At the TPSS level, NiAu2CuSn2 (Immm) (8 GPa) shows a density of states within about 0.2 eV of the Fermi level of 0.391 states/eV per atom.
At the HSE06 level, ordered In0.75Al0.25Sb0.5As0.5 (R3m) ((0001) biaxial strain, ε = +2.4%) shows a density of states within about 0.2 eV of the Fermi level of 0.025 states/eV per atom, an energy relative to the unstrained cell of 11.23 meV/atom and a mean in-plane stress, positive in tension of 2.398 GPa.
According to HSE12s, Zr2Ti3VO2 (Imm2) (uniaxial [010] strain of -2.4%) has a density of states within about 0.2 eV of the Fermi level of 0.450 states/eV per atom.
At the rSCAN level, Ti3In (I4/mmm) (uniaxial [001] strain of +1%) shows a density of states within about 0.2 eV of the Fermi level of 0.820 states/eV per atom and a mean Fermi velocity of 2.703 10⁵ m/s.
At the vdW-DF-cx level, Ga3BN2P2 (P3m1) shows a density of states within about 0.2 eV of the Fermi level of 0.061 states/eV per atom.
According to PBEsol, NbCu3 (I4/mmm) has a density of states within about 0.2 eV of the Fermi level of 0.377 states/eV per atom, a mean Fermi velocity of 4.038 10⁵ m/s, a shear modulus (Hill average) of 54.04 GPa, a Young's modulus (Hill average) of 147.7 GPa, a Drude plasma energy (mean over directions) of 3.613 eV and a resistivity times mean free path, ρλ (mean over directions) of 16.83 10⁻¹⁶ Ω m².
According to r²SCAN, L21 MnCo2Al (+2.4% (111) biaxial strain, out-of-plane dimension fixed) has a density of states within about 0.2 eV of the Fermi level of 0.705 states/eV per atom, a mean Fermi velocity of 1.902 10⁵ m/s, a spin polarisation near the Fermi level of 5.51 %, a largest spin moment on one atom of 3.026 μB, an energy relative to the unstrained cell of 19.20 meV/atom and a mean in-plane stress, positive in tension of 10.37 GPa.
According to HSE06, Ti5MoSb2 (P-4m2) has a density of states within about 0.2 eV of the Fermi level of 0.997 states/eV per atom.
At the LDA level, W2AgRh (Pmm2) (on the lattice of W2IrRh) shows a density of states within about 0.2 eV of the Fermi level of 0.647 states/eV per atom and a mean Fermi velocity of 4.130 10⁵ m/s.
At the PBEsol level, MoPt2-type WPt2 shows a density of states within about 0.2 eV of the Fermi level of 0.548 states/eV per atom and a mean Fermi velocity of 5.702 10⁵ m/s.
According to HSE06, Sc2PdAl3 (R-3m) has a density of states within about 0.2 eV of the Fermi level of 0.549 states/eV per atom.
According to r²SCAN, orthorhombic ruthenium diboride ([001], [100] shear strain component = +0.75%) has a density of states within about 0.2 eV of the Fermi level of 0.191 states/eV per atom, an energy relative to the unstrained cell of 0.177 meV/atom and a shear stress of 0.842 GPa.